{"compound": "SnSi3CGe3", "space_group": "Cm", "method": "SCAN", "calculated smallest valence-to-conduction band gap at the same k-point [eV]": 0.393}
{"compound": "Na3BrI2", "space_group": "P4/mmm", "method": "HSE06@PBE", "calculated smallest valence-to-conduction band gap at the same k-point [eV]": 3.428}